{"formula": "Al2Cu3NiO6", "sg": "C2/m", "xc": "r²SCAN", "mean atomic volume [Å³ per atom]": 10.1}
{"formula": "Fe2AlGe", "sg": "P4/mmm", "xc": "PBEsol+DMFT", "largest lasting magnetic moment of any d shell in the paramagnetic regime [μB]": 0.251, "largest instantaneous d-shell magnetic moment [μB]": 1.638, "quasiparticle mass enhancement": 1.432}
{"formula": "Cu2MgS4Si", "sg": "Pmn21", "case": "+1.5% biaxial strain in the (001) plane, other dimensions held", "xc": "r²SCAN", "lowest ω_opt(Γ) (< 0 if imaginary) [1/cm]": 61.91, "direction-averaged optical dielectric constant": 5.963, "direction-averaged n(0)": 2.442}
{"formula": "GeInNaO4", "sg": "I-4", "xc": "r2SCAN+rVV10", "formation enthalpy [eV/atom]": -1.78}
{"formula": "cubic barium fluoride", "case": "started as fluorite", "xc": "r²SCAN", "lattice constant a [Å]": 6.195, "density [g/cm^3]": 4.898, "mean nearest-neighbour distance [Å]": 2.683, "minimum pair distance r_min around Ba sites [Å]": 2.683, "measured": "a = 6.18 Å (CaF2 type (C1)), density = 4.893 g/cm³ (CaF2 type)"}
{"formula": "Ga2Ir", "sg": "Immm", "xc": "r2SCAN-L", "DOS within ~0.2 eV of E_F [states/eV per atom]": 0.249, "average band velocity magnitude at E_F [10⁵ m/s]": 6.755}
{"formula": "CsAcSeTe", "sg": "R3m", "xc": "BEEF-vdW", "average electron effective mass [m_e]": 0.54}
{"formula": "HfS10Sn4", "sg": "C2/m", "xc": "HSE", "calculated band gap E_g [eV]": 1.75}
{"formula": "Hg3MgSeTe3", "sg": "Pmm2", "xc": "SOGGA", "calculated band gap E_g [eV]": 0.00}
{"formula": "Cs2SnTe4Zn2", "sg": "C2/m", "case": "on the lattice of Cs2Cd2SnTe4", "xc": "GGA-PBEsol", "lowest ω_opt(Γ) (< 0 if imaginary) [1/cm]": 35.76}
{"formula": "O5Sc2Ti", "sg": "Cmc21", "xc": "HSE12", "calculated lowest direct band-gap energy E_dir [eV]": 5.531}
{"formula": "3C-silicon carbide", "sg": "F-43m", "case": "+3% biaxial strain in the (111) plane", "xc": "LAK", "calculated band gap E_g [eV]": 2.04, "measured": "unstrained SiC (β (cubic, 3C), F-43m): band gap = 2.3 eV"}
{"formula": "CaInZn2", "sg": "P4/mmm", "xc": "vdW-DF-cx", "B_0 [GPa]": 51}
{"formula": "Mg2N2Zn", "sg": "C2/m", "xc": "r²SCAN", "mean atomic volume [Å³ per atom]": 13.3}
{"formula": "BeCd3Te4", "sg": "Cm", "xc": "r²SCAN", "density [g/cm^3]": 5.586, "mean nearest-neighbour distance [Å]": 2.653, "lattice constant a [Å]": 16.59, "cell length b [Å]": 4.449, "c-axis length [Å]": 7.757, "∠(a, c) of the conventional cell [degrees]": 117.2}
{"formula": "HfPt2Se8Sn", "sg": "P2/m", "case": "+2.4% uniaxial strain along [100], other dimensions held", "xc": "LDA", "strain-induced change in total energy [meV per atom]": 4.293, "applied uniaxial stress (σ > 0 for tension) [GPa]": 2.628}